Calculated properties

low-density amorphous InGaZnO4 (4.75 g/cm³), O atom (bonded to 1 In and 2 Ga; 3.06 Å from the defect) at an O vacancy (charge 0; the missing O was bonded to 1 In and 2 Ga; nearest metals Ga at 1.5 Å, In at 1.9 Å, Ga at 2.7 Å, Zn at 3.2 Å and Zn at 3.3 Å)
functional: r2SCAN
remark: such values missed their lab check; a learned potential made the glass
quadrupole coupling C_Q of ¹⁷O: 4.29 MHz
field-gradient asymmetry η: 0.16